Simulation summary

compound & case & theory & remark & result \\
\hline
F-covered Si(100)-p(2×1) with all dimers doubly occupied (one F per dimer Si) & Si atom (in H8NSi3; bonded to 2 H and N, and to F of the surface) of reacted trisilylamine (split into FH8NSi3 (with F from the slab, with no bond to the surface) and H (on Si)), coverage 0.85 per nm² & r2SCAN ΔSCF on r2SCAN+rVV10 geometries & its lab check passed, but had no case like this; other products may be lower & core-level Si 2p3/2 binding energy (from the vacuum level of the adsorbate-free surface, calibrated to one measured line) 107.70 eV; core-level Si 2p3/2 binding-energy shift (relative to the substrate's own line) 2.16 eV; initial-state part of the Si 2p3/2 shift (relative to the substrate's own line) -0.10 eV; final-state (screening) part of the Si 2p3/2 shift (relative to the substrate's own line) 2.26 eV \\
pristine Mo(110) & Si atom (in C8H20N2Si; bonded to H and 2 N, and to 2 Mo of the surface) of reacted SiH2(NEt2)2 (split into C8H21N2Si (on Mo) and H (on Mo)), coverage 0.65 per nm² & PBEsol ΔSCF on r2SCAN+rVV10 geometries & its lab check passed, but had no case like this; other products may be lower & core-level Si 2p3/2 binding energy (from the Fermi level, calibrated to one measured line) 100.56 eV \\
clean Si0.5Ge0.5(100)-p(2×2) with buckled dimers & surface Si atom (bonded to 2 Si and Ge, and to S of the adsorbate; 0.7 Å below the adsorbate-free surface's top heavy atom) beside intact adsorbed EtSH, coverage 0.82 per nm² & PBEsol ΔSCF on r2SCAN+rVV10 geometries & its lab check passed, but had no case like this; one random arrangement of the alloy & core-level Si 2p3/2 binding energy (from the vacuum level of the adsorbate-free surface, calibrated to one measured line) 104.74 eV; core-level Si 2p3/2 binding-energy shift (relative to the substrate's own line) 0.45 eV \\
clean m-HfO2(001) & Si atom (in C4H13N2Si; bonded to H and 2 N, and to O of the surface) of reacted SiH(NMe2)3 (split into C4H13N2Si (on Hf and O) and C2H6N (on Hf)), coverage 0.95 per nm² & HSE06 ΔSCF on r2SCAN+rVV10 geometries & its lab check passed, but had no case like this; the surface is metastable, as it has a lower form; other products may be lower & core-level Si 2p3/2 binding energy (from the vacuum level of the adsorbate-free surface, calibrated to one measured line) 106.79 eV \\